Crystal & Symmetry & Functional & Lattice parameter a [Å] & Density [g/cm^3] & Mean nearest-neighbour distance [Å] & Average distance from Pb to its 6 nearest neighbors [Å] \\
\hline
Pb$_3$SnSe$_4$ & Pm$\bar{3}$m & PBEsol & 6.068 & 7.848 & 3.034 & 3.034 \\